tetragonal KNbO3, -2.25% axial strain along [110] at fixed cross-section; WC (remark: doubtful); harmonic mean of the directional hole effective masses 1.429 m₀
SnGe2O6 (C2), ε_biax = -1.2% in the (001) plane; r2SCAN (remark: doubtful); harmonic mean of the directional hole effective masses 5.197 m₀
SnPbBr4 (P2/m), shear strain of +1.8% between the [010] and [001] directions; rev-vdW-DF2; harmonic mean of the directional hole effective masses 0.908 m₀; energy relative to the unstrained structure 0.363 meV per atom; shearing stress 0.187 GPa
ordered Ge0.3125Si0.6875 (Pm), ε_biax = +0.5% in the (001) plane; PBE+rVV10L; harmonic mean of the directional hole effective masses 0.169 m₀
Sr2ZrSnO6 (I4/m); r2SCAN (remark: doubtful); harmonic mean of the directional hole effective masses 2.265 m₀
Ga4AlAsSb4 (Cm); LDA (remark: doubtful: the gap is so narrow that the bands may be inverted); harmonic mean of the directional hole effective masses 0.049 m₀
YAl3B2N6 (P3m1); PBEsol; harmonic mean of the directional hole effective masses 0.757 m₀
Sc3InN4 (Pm-3m); PBE+D2; harmonic mean of the directional hole effective masses 0.564 m₀
Mg3SSeTe (P3m1), -1% [11-20] uniaxial strain; r²SCAN+rVV10; harmonic mean of the directional hole effective masses 0.499 m₀
Cd2ZnBr6 (P-3m1); GLLB-SC (remark: doubtful); harmonic mean of the directional hole effective masses 1.303 m₀
hexagonal La2O3 (P-3m1); PBE (remark: doubtful); harmonic mean of the directional hole effective masses 1.899 m₀
Li2MgTa2O7 (I4/mmm); PBEsol (remark: doubtful); harmonic mean of the directional hole effective masses 1.834 m₀
ordered Sn0.5Ge0.5Se (Pmc2_1); r²SCAN+rVV10; harmonic mean of the directional hole effective masses 0.345 m₀
SrC2N2Se2 (C2/c); PBE+D3(BJ) (remark: doubtful); harmonic mean of the directional hole effective masses 1.843 m₀
B1 CaS; r2SCAN; harmonic mean of the directional hole effective masses 0.524 m₀
ScInN2 (P4/mmm); r2SCAN (remark: doubtful); harmonic mean of the directional hole effective masses 0.529 m₀
α-cristobalite SiO2; PBEsol+D3(BJ); harmonic mean of the directional hole effective masses 1.771 m₀
SnZn5S6 (P3m1); vdW-DF-cx (remark: doubtful: the gap is so narrow that the bands may be inverted); harmonic mean of the directional hole effective masses 0.547 m₀
Hg2SO4 (P2/c), ε_biax = -3% in the (001) plane; r²SCAN+D3(BJ); harmonic mean of the directional hole effective masses 0.512 m₀; energy relative to the unstrained structure 5.709 meV per atom; average in-plane normal stress (+ tensile, − compressive) -1.521 GPa
Ga2AlPAs2 (I-4m2); PBEsol+D3(BJ); harmonic mean of the directional hole effective masses 0.181 m₀
α-PbF2, ε_biax = +0.5% in the (010) plane; PBE (remark: doubtful); harmonic mean of the directional hole effective masses 1.691 m₀
SiC3 (Imm2), +1% [100] uniaxial strain; GLLB-SC; harmonic mean of the directional hole effective masses 0.564 m₀
CsKSnCl6 (P42/mmc); PBEsol (remark: doubtful); harmonic mean of the directional hole effective masses 1.496 m₀
Pb3ZrSn2O9 (Pmm2); PBE (remark: doubtful); harmonic mean of the directional hole effective masses 1.734 m₀